According to r2SCAN molecular dynamics, one impact of a neutral 25 eV Br atom on adsorbate-free monoclinic HfO2(-111) (incident along the normal, on a line that passes 0.80 Å from O 1.2 Å below the top and 1.59 Å from Hf 1.2 Å below the top, slab at 0 K, depths below the host's highest atom, negative above it) (remark: one trajectory, not a mean) has an E_k(slab) after 1.2 fs of 0.00 eV, an E_k(slab) after 9.2 fs of 0.01 eV, an E_k(slab) after 17.3 fs of 0.03 eV, an E_k(slab) after 25.3 fs of 0.08 eV, an E_k(slab) after 33.5 fs of 0.34 eV and an E_k(slab) after 43.7 fs of 3.26 eV.